Calculated properties

* Cu2ZnSnS4 (I-42m), +1.5% uniaxial strain along [100]: GGA-PBEsol frequency of the lowest Γ-point optical mode (negative values denote imaginary frequencies) 72.06 cm-1
* Sr2CoAuN (P4/mmm): HSE frequency of the lowest Γ-point optical mode (negative values denote imaginary frequencies) 49.67 cm-1
* Br3CsIn (Imm2, #44): GGA-PBEsol frequency of the lowest Γ-point optical mode (negative values denote imaginary frequencies) 24.21 cm-1, average electronic part of the relative permittivity 3.086, zero-frequency electronic refractive index (directional average) 1.757
* Cu3SeF2 (Immm), on the lattice of Ag3SeF2: SevenNet-0 (machine-learned potential) (remark: doubtful: it relaxed to a cell whose proportions differ from the given one's by over 8%) frequency of the lowest Γ-point optical mode (negative values denote imaginary frequencies) -51.96 cm-1
* NiS2 (P-3m1, #164): DFT-LDA (remark: doubtful: it relaxed to a cell whose proportions differ from the given one's by over 8%) frequency of the lowest Γ-point optical mode (negative values denote imaginary frequencies) 212.9 cm-1
* L21 Ru2SnTi: DFT-LDA frequency of the lowest Γ-point optical mode (negative values denote imaginary frequencies) 214.2 cm-1
* S3Se3SnZr2 (P3m1, #156): MACE-MPA-0+D3(BJ) (machine-learned potential) frequency of the lowest Γ-point optical mode (negative values denote imaginary frequencies) 19.44 cm-1
* Y4AuZn (P4/mmm): HSE frequency of the lowest Γ-point optical mode (negative values denote imaginary frequencies) 48.52 cm-1
* AsBa4Mg2Sb3 (Cm, #8): GGA-PBEsol frequency of the lowest Γ-point optical mode (negative values denote imaginary frequencies) 46.21 cm-1
* YSc3In2N6 (P3m1), +3% biaxial strain in the (10-10) plane: HISS frequency of the lowest Γ-point optical mode (negative values denote imaginary frequencies) 65.81 cm-1
* Cd7S2Se2Te3 (R3m, #160): r²SCAN frequency of the lowest Γ-point optical mode (negative values denote imaginary frequencies) 17.11 cm-1
* BiHf2NaO6 (R3, #146): SevenNet-0 (machine-learned potential) frequency of the lowest Γ-point optical mode (negative values denote imaginary frequencies) 101.0 cm-1
* GeRb2S4Zn (I-42m, #121): PET-OMAD-S (machine-learned potential) frequency of the lowest Γ-point optical mode (negative values denote imaginary frequencies) 55.82 cm-1
* BRu (P-6m2, #187), -2% biaxial strain in the (10-10) plane: GGA-PBEsol frequency of the lowest Γ-point optical mode (negative values denote imaginary frequencies) 582.8 cm-1
* PtIr2Cu3 (P-6m2), +1.5% biaxial strain in the (0001) plane: HSE frequency of the lowest Γ-point optical mode (negative values denote imaginary frequencies) 39.94 cm-1
* Br4CaCl2Li2Mg (P1, #1): r²SCAN frequency of the lowest Γ-point optical mode (negative values denote imaginary frequencies) 59.20 cm-1, average electronic part of the relative permittivity 3.040, zero-frequency electronic refractive index (directional average) 1.744